Computed values

SevenNet-0 (machine-learned potential) gives ZrMoTiTe6 (space group R3) (remark: doubtful: it includes the strain energy of another functional's geometry) an energy of mixing from Mo2TiTe6 and Zr2TiTe6 in the R-3 structure of 23.65 meV/atom.